Calculated properties

- clean Ge(001)-2×1, reaction PH2C(CH3)3(g) → PHC(CH3)3* + H* (dissociative adsorption) at neighbouring atoms of two dimers in one row (bare Ge and bare Ge), 2.56 nm² cell: r2SCAN+rVV10 d(P–Ge) at the TS (bond formed) 2.34 Å, d(H–Ge) at the TS (bond formed) 1.75 Å, transition-state interatomic distance of the P–H bond broken in the reaction 1.91 Å, lower bound on the imaginary frequency of the transition state 792 1/cm